Computed values

Q: What does r2SCAN give for Ti diffusion along the coincidence interface of Ru(0001) with N-terminated TiN(111) (periodic interface cell with 16:13 surface cells, 13.9° between the lattices, TiN strain 0.3% × 0.3%) (remark: this method missed its lab check; an idealized interface)?
A: The migration barrier of the pair of substitutional Ti and a vacancy on Ru sites (along [2-1-10]) is 2.64 eV and the migration barrier of the pair of substitutional Ti and a vacancy on Ru sites (along [01-10]) is 2.64 eV.